Calculated properties

an extra W atom in amorphous HfAl2O5, charge +2, Fermi level at mid-gap, mean over cells' lowest sites by r2SCAN+rVV10 on r2SCAN geometries (remark: not checked against measurements; a learned potential made the glass) -> insertion energy relative to bulk W 3.16 eV, solution energy relative to a free tungsten atom -5.19 eV
Si2N2O (space group Cmc21), vanadium (V, which isn't a vacancy) on Si's site, charge -1, spin 1, about C1 symmetry, nucleus: O with 1 Si at 1.59 Å and 1 V at 1.81 Å, 1.81 Å from the atom with the most spin by HSE06 -> atomic p spin population ρ_p (PAW sphere) -0.003 electrons
single interstitial Rh atom in a-MgAl2O4, charge state +1, averaged over cells by r²SCAN (remark: a learned potential made the glass) -> Bader charge of Rh at the start of migration 0.53 e, total magnetic moment in the initial state of migration 2 μB, d_min(Rh–X), X = any atom, migration initial state 2.23 angstrom, distortion energy of the amorphous matrix in the initial state of migration 0.58 eV
Si, As_Si-Si_i complex, net magnetization 1 μB (q = +2), 0 μB (q = +1), metastable geometry for q = +1 by r²SCAN (remark: one charge is never the lowest (negative U); it has rearranged away from the named sites; the pair isn't bound at some charges) -> total mass-weighted distortion ΔQ (+2/+1) 2.75 amu^½ Å, max. atomic displacement, +2/+1 0.49 angstrom
amorphous SiO2 on amorphous InGaZnO4 (model 2), Si atom (bonded to 4 O at 1.58 to 1.78 Å; 2.8 Å from the defect's centre; 5.4 Å into the amorphous SiO2 from the interface) at an O vacancy (charge +2; 5.7 Å into the amorphous SiO2 from the interface) in a stack by PBEsol ΔSCF on HSE06 geometries (remark: atoms' shifts narrowly missed their lab check; one small model of the interface; atoms move off their sites; a final state kept from drawing electrons into an empty level; the frozen core made Si's shifts 12% too large in test molecules) -> Si 2p core-electron binding energy shift (ΔCEBE), zeroed at the interior average of the amorphous SiO2 film without the defect 2.33 eV, Si 2p initial-state shift with respect to the average binding energy in the interior of the amorphous SiO2 without the defect 2.46 eV, final-state contribution to the Si 2p core-level shift relative to the mean line inside defect-free amorphous SiO2 -0.13 eV
reaction AlH2(acac)* → AlH(acac)* + H* on Al-terminated Ni2Al3(10-11), acac: acetylacetonate by rev-vdW-DF2 -> breaking Al-H bond distance at the TS 3.39 angstrom, absolute value of the transition-state imaginary frequency, frozen slab 303 cm-1, net Bader charge of the adsorbate at the transition state -2.37 e, zero-point energy correction to the forward activation energy -0.05 eV
corundum (Al2O3), Fe_i, N↑ − N↓ equivalent to 1 μB at q = -1 and 2 μB at q = -2 by HSE06 (remark: one charge is never the lowest (negative U); the spin is unsure; a lower electronic state was found; such energies were too low in their lab check) -> vertical optical transition energy for electron ionization at q = -2 2.73 eV, E_em^vert (h⁺ capture, initial q = -2) 5.38 eV
hydroxylated monoclinic HfO2(001) slab carrying 7.6 bridging OH groups per square nanometer, band of the bend of OH bonded to two Hf (mixed with the Hf-O stretch of OH bonded to two Hf; the 3rd highest in wavenumber of 3 such; one mode per cell) at the reacting site after the step O-H* + O-MoO2Cl* → (O)2MoO2* + HCl (earlier: MoO2Cl2 binds at O-H and loses Cl as HCl), lateral cell size 1.1 nm² by GGA-PBEsol (remark: not checked against measurements; the product may have lower forms; less sure, as it couples to atoms that were held) -> infrared intensity I_⊥ (per cell, field perpendicular to the surface plane) 13 km/mol
alpha-quartz SiO2 (space group P3221, #154), B_Si-Na_i complex, charge -1, spin 1/2, about C1 symmetry, nucleus: Si with 4 O at 1.66 to 1.75 Å, with the most spin by HSE06 (remark: this charge is never the stable one; the isotropic part lacks core polarization) -> isotropic hyperfine constant a(²⁹Si) -979 MHz, axial component b of the ²⁹Si hyperfine tensor (A∥ = a + 2b) -37.5 MHz
amorphous indium gallium zinc oxide with an atomic ratio of In:Ga:Zn = 1:4:1, Ga atom (bonded to 4 O; 4.00 Å from the defect) at an O vacancy holding one H (charge -1; as H on metal; the missing O was bonded to 3 Ga and 1 Zn; nearest metals Ga at 1.5 Å, Ga at 1.8 Å, Zn at 2.2 Å, Ga at 2.4 Å and Zn at 3.4 Å) by r²SCAN (remark: such values missed their lab check; a learned potential made the glass; it may ionize in a larger cell; metals trap two of the electrons, and in HSE06 such forms are almost never as stable as charge +1) -> NQCC C_Q for Ga-71 18.8 MHz, quadrupolar asymmetry parameter η_Q 0.60
ZrSiO4 (space group I41/amd), Au migration by the interstitial mechanism, path: the lowest for long-range travel along one line, charge +1 by GGA-PBEsol (remark: not checked against measurements) -> lowest principal component of the activation elastic dipole tensor, transition state minus the orientation average of the ground state (positive if the crystal expands) -2.6 eV, middle eigenvalue of ΔP = P_saddle − ⟨P_ground state⟩, with ⟨ ⟩ the average over orientations (positive for lattice expansion) -1.4 eV, largest principal value of the saddle-point elastic dipole tensor relative to the orientationally averaged ground-state dipole tensor (positive for lattice expansion) 2.3 eV
first intermediate of Sn–O bond scission in Sn(OH)3-OSn(OH)3 (SnO2 cluster model) by aqueous HF2⁻, 6 further explicit waters, etchant at 1 mol/L, a path on which the metal first binds the new group; at this point: with the bond whole and a new group other than water on the metal by B3LYP-D4/C-PCM -> Sn-O bond distance (bond to the leaving group) 2.112 angstrom, d(Sn–F) of the new bond 2.039 angstrom, angle between the newly formed bond and the leaving-group bond 89 degrees
an N dangling bond (backed by two Si) near the interface of Si3N4 on Si(001), 4.1 Å into the amorphous Si3N4 from interface 2 by HSE06 (remark: one site in one model; one charge is only metastable; this method missed its lab check) -> (0/-1) charge transition level above the Si VBM -0.28 eV
Pd atom occupying an Zr site in amorphous Zr41Si11N48, averaged over sites by r²SCAN (remark: a learned potential made the glass) -> Pd Bader charge -0.22 e, Bader volume of Pd 19.9 Å3, Pd magnetic moment 0 μB, d_min(Pd–X), X = any neighbouring atom 2.18 angstrom
bare (001) surface of the monoclinic polymorph of ZrO2, ordered monolayer of the amine C12H27N (R-NH2 → RNH2*, R = dodecyl), 1-molecule cell, 3.73 molecules/nm² by rev-vdW-DF2 (remark: this kind of calculation missed its lab check) -> film thickness from the topmost atom of the uncoated substrate to the topmost atom of the monolayer, ignoring hydrogen 11.1 angstrom
H* on Ru(10-15) at an acac* precoverage of 2.4 nm⁻², 1.69 nm² cell, acac: acetylacetonate by r2SCAN+rVV10//rev-vdW-DF2 (remark: the same calculation in rev-vdW-DF2 missed its lab check on clean surfaces) -> formation energy with H2(g) as the reference state -0.62 eV